First-principles data

According to PBE+D3(BJ), Ga₂TeSe (R3m) (+2.25% uniaxial deformation along [1-100], cell otherwise fixed) has a strain energy E_s of 3.297 meV per atom and a uniaxial tensile stress (negative in compression) of 1.694 GPa.
At the PET-MAD-S 1.6+D3(BJ) (machine-learned potential) level, a free-standing 2D crystal of WS₂ (tungsten disulphide) (isotropic in-plane strain of -1%) shows a strain energy E_s of 3.665 meV per atom and a mean normal membrane stress (tension positive) of -2.023 N/m.
At the MACE-MPA-0+D3(BJ) (machine-learned potential) level, anatase hafnia (I4₁/amd) ((001) biaxial strain, ε = +0.5%) shows a strain energy E_s of 0.567 meV per atom and a mean in-plane stress σ_∥ (positive = tensile) of 1.298 GPa.
At the DFT-PBE level, NbP (niobium phosphide) (I4₁md) ((100) biaxial strain, ε = -1.6%) shows a strain energy E_s of 7.736 meV per atom and a mean in-plane stress σ_∥ (positive = tensile) of -4.778 GPa.
At the PET-OMAD-S (machine-learned potential) level, Tl₂As₂SnS₆ (P-3) (biaxially strained by +2.4% in the (0001) plane, cell otherwise fixed) shows a strain energy E_s of 9.064 meV per atom and a mean in-plane stress σ_∥ (positive = tensile) of 2.304 GPa.
According to PET-OMat-S+D3(BJ) (machine-learned potential), GaAl₂P₃ (P3m1) ((0001) biaxial strain, ε = -0.8%) has a strain energy E_s of 1.601 meV per atom and a mean in-plane stress σ_∥ (positive = tensile) of -1.583 GPa.
According to PET-MAD-S 1.6 (machine-learned potential), Ga₅AlN₆ (Cm) ((100) biaxial strain, ε = +4.5%) has a strain energy E_s of 52.67 meV per atom and a mean in-plane stress σ_∥ (positive = tensile) of 15.90 GPa.
According to BKS (force field), stishovite (SiO2) (P42/mnm) (+3% uniaxial strain along [100]) has a strain energy E_s of 10.72 meV per atom and a uniaxial tensile stress (negative in compression) of 14.93 GPa.
At the CHGNet 0.3.0 (machine-learned potential) level, YbAu2In (Fm-3m) (+1.5% biaxial strain in the (111) plane) shows a strain energy E_s of 0.764 meV per atom and a mean in-plane stress σ_∥ (positive = tensile) of 0.472 GPa.
According to SevenNet-0 (machine-learned potential), Ru₆Ir (P-3m1) (biaxially strained by +1.6% in the (10-10) plane, cell otherwise fixed) has a strain energy E_s of 12.87 meV per atom and a mean in-plane stress σ_∥ (positive = tensile) of 8.806 GPa.
According to DFT-HSE06, SrPbTi₂O₆ (Imm2) ([001] axis strained uniaxially by +1.5%) (remark: doubtful: it includes the strain energy of another functional's geometry) has a strain energy E_s of 2.066 meV per atom.
According to SevenNet-0 (machine-learned potential), a free-standing 2D crystal of MoSSe (isotropic in-plane strain of -1%) has a strain energy E_s of 2.851 meV per atom and a mean normal membrane stress (tension positive) of -1.534 N/m.
According to SevenNet-l3i5 (machine-learned potential), KLaZr₂O₆ (I-42m) ((001) biaxial strain, ε = -1.2%) has a strain energy E_s of 3.357 meV per atom and a mean in-plane stress σ_∥ (positive = tensile) of -3.161 GPa.
At the vdW-DF-cx level, Ru₄Ge₃Sn (R3) (biaxially strained by +2.4% in the (0001) plane, cell otherwise fixed) shows a strain energy E_s of 20.94 meV per atom and a mean in-plane stress σ_∥ (positive = tensile) of 8.559 GPa.
At the PBE+D3(BJ) level, Fe₄SeTe₃ (P4mm) (-4.5% uniaxial deformation along [100], cell otherwise fixed) (remark: doubtful) shows a strain energy E_s of 14.15 meV per atom.
According to MACE-MPA-0+D3(BJ) (machine-learned potential), Mg₇SiN₆ (Ibam) ((001) biaxial strain, ε = +0.8%) has a strain energy E_s of 1.056 meV per atom and a mean in-plane stress σ_∥ (positive = tensile) of 1.891 GPa.